LDA predicts that a neutral vanadium-on-Re antisite defect in VRe2TaO8 (Cmmm, orthorhombic) (24-atom supercell, elemental reference states) (remark: doubtful: it includes the strain energy of another functional's geometry) has a formation energy E_f of -2.74 eV.

MACE-MPA-0 (machine-learned potential) predicts that neutral C at an interstitial site in α-Ta (32-atom supercell, elemental reference states) has a formation energy E_f of -1.18 eV.

rev-vdW-DF2 predicts that a neutral Nb vacancy (site 2 of 2) in Nb2WMoS8 (Pmm2, orthorhombic) (24-atom supercell, elemental reference states) has a formation energy E_f of 5.60 eV.

r2SCAN gives a neutral Li self-interstitial in LiYHfZr (P3m1, trigonal) (36-atom supercell, elemental reference states) (remark: doubtful: it includes the strain energy of another functional's geometry) a formation energy E_f of -0.61 eV.

PBE predicts that a neutral Zn vacancy in MgZn2O3 (P-3m1) (under +3% of biaxial strain in the (0001) plane ({111} on the underlying cubic axes), 24-atom cell, from the pure elements) (remark: doubtful: it includes the strain energy of another functional's geometry) has a formation energy E_f of 4.39 eV.

MEAM (force field) predicts that a neutral C self-interstitial in bct C (I4/mmm, tetragonal) (32-atom supercell, elemental reference states) has a formation energy E_f of 5.52 eV.

SevenNet-0 (machine-learned potential) predicts that a neutral Sn vacancy in SnSi7 (P3m1, trigonal) (silicon-rich, 32 atoms/cell) has a formation energy E_f of 1.92 eV.

PET-OMat-S (machine-learned potential) gives a neutral Ti-on-Nb antisite defect in TiNbRu4Al2 (R-3m, rhombohedral) (32-atom supercell, elemental reference states) a formation energy E_f of -0.43 eV.

LDA gives a neutral In vacancy in zinc blende InAs (F-43m, cubic) (arsenic-rich, 32 atoms/cell) a formation energy E_f of 2.93 eV.

PBE predicts that a neutral Al-on-Ga antisite defect (site 3 of 3) in Ga3AlO6 (R3, rhombohedral) (40-atom supercell, elemental reference states) has a formation energy E_f of -2.88 eV.

PBEsol predicts that a neutral Br vacancy in Li2BrI (P3m1, trigonal) (36-atom supercell, elemental reference states) has a formation energy E_f of 4.28 eV.

rSCAN predicts that a neutral Al-on-Zr antisite defect (8-fold site) in Zr4Al3 (Cmmm, orthorhombic) (aluminum-rich, 28 atoms/cell) (remark: doubtful: it includes the strain energy of another functional's geometry) has a formation energy E_f of -0.04 eV.

PBEsol predicts that a neutral Zn vacancy (site 2 of 3) in CdZn3S4 (P3m1, trigonal) (32-atom supercell, elemental reference states) has a formation energy E_f of 3.98 eV.

PET-MAD-S 1.6 (machine-learned potential) predicts that a neutral La-on-Y antisite defect (site 1 of 2) in LaY3P4 (I4/mmm, tetragonal) (32-atom supercell, elemental reference states) has a formation energy E_f of 0.17 eV.

SevenNet-0 (machine-learned potential) gives a neutral F vacancy (2-fold site) in MgHgF4 (Cmmm, orthorhombic) (-0.8% equibiaxial strain parallel to (100) ({110} of the underlying tetragonal lattice), 24-atom simulation cell, pure elements as reservoirs) a formation energy E_f of 2.86 eV.

r2SCAN gives a neutral Ti vacancy in TiIrO4 (P-42_1m, tetragonal) (24-atom supercell, elemental reference states) (remark: doubtful) a formation energy E_f of 11.34 eV.